{"compound": "adsorbed methanol (MeOH) on the bare (100) facet of ZrN", "system": "molecular adsorbate, areal density 0.73 nm⁻²", "method": "RPBE", "remark": "the same calculation in r2SCAN+rVV10 missed its lab check; the program warned about an electronic state", "E_ads (negative for stable adsorption) [eV]": -0.32}
{"compound": "HCOOH on aminated monoclinic-phase HfO2(001), 3.8 μ₂-NH2 and 3.8 μ₂-OH per nm²", "system": "molecular adsorbate, areal density 0.95 nm⁻²", "method": "rev-vdW-DF2//r2SCAN+rVV10", "remark": "not checked against measurements; the surface is metastable, as it has a lower form; at best metastable, as a reacted form is lower in r2SCAN+rVV10", "E_ads (negative for stable adsorption) [eV]": -0.82}
{"compound": "Ni(EtCp)2 adsorbed on Ni/Si-terminated NiSi(111) precovered with 3.9 I per nm²", "system": "1.54 nm² surface supercell", "method": "RPBE//rev-vdW-DF2", "remark": "the same calculation in rev-vdW-DF2 missed its lab check on clean surfaces", "adsorption energy (negative values indicate binding) [eV]": 0.37, "weakening of adsorption relative to the clean surface (positive if weaker) [eV]": 0.96}
{"compound": "SiHCl3 on NbSi2(10-12) with Si termination and an I precoverage of 5.2 per nm²", "system": "1.53 nm² surface supercell", "method": "r2SCAN+rVV10//rev-vdW-DF2", "remark": "the same calculation in rev-vdW-DF2 missed its lab check on clean surfaces; the surface itself rearranges", "adsorption energy (negative values indicate binding) [eV]": -0.54}
{"compound": "BCl3 precursor or reactant on an unpassivated β-Si3N4(10-10) surface", "system": "molecular adsorbate, areal density 0.76 nm⁻²", "method": "HSE06-D3//r2SCAN+rVV10", "remark": "not checked against measurements; at best metastable, as a reacted form is lower in r2SCAN+rVV10; a bond of the surface opens", "E_ads (negative for stable adsorption) [eV]": -1.32}
{"compound": "tmeda adsorbed on Al-terminated Ni2Al3(10-11)", "system": "tmeda: tetramethylethylenediamine", "method": "r2SCAN+rVV10//rev-vdW-DF2", "remark": "the same calculation in rev-vdW-DF2 missed its lab check", "adsorption energy (negative values indicate binding) [eV]": -1.76, "formation energy relative to CH4(g), NH3(g) and H2(g) [eV]": 4.72}
{"compound": "WCl6_ad on the Si termination of tetragonal WSi2(112) already bearing I adatoms at an areal density of 4.8 nm⁻²", "system": "1.24 nm² surface supercell", "method": "r2SCAN+rVV10//rev-vdW-DF2", "remark": "the same calculation in rev-vdW-DF2 missed its lab check on clean surfaces; the layer rearranges into a higher form than its reference, and a lower one may exist", "adsorption energy (negative values indicate binding) [eV]": -0.61}
{"compound": "HCOOH* on CO-precovered Ir(211), 9.1 CO nm⁻²", "system": "1.09 nm² surface supercell", "method": "rev-vdW-DF2", "remark": "this method missed its lab check on clean surfaces", "adsorption energy (negative values indicate binding) [eV]": -0.60, "weakening of adsorption relative to the clean surface (positive if weaker) [eV]": 0.52}